## In2SnGeS4 (P2/m)
hybrid DFT (HSE06) results
theoretical band gap: 0.00 eV

## Ga (R-3m), at 1 GPa
MS-PBEl results
theoretical band gap: 0.00 eV
experiment: Ga (Cmce) at ambient pressure: band gap = 0 eV (a metal, no gap)

## Mg3InN (Pm-3m)
DFT (r2SCAN) results
theoretical band gap: 0.00 eV

## BaSeWO6 (P3)
hybrid DFT (HSE06) results
theoretical band gap: 4.68 eV